r2SCAN+rVV10 gives rhombohedral Cs$_4$HgP$_2$ (#166) a K$_0$ of 15 GPa.
r2SCAN gives monoclinic GdGaO$_2$ (#4) a formation energy from the elements of -2.73 eV atom⁻¹.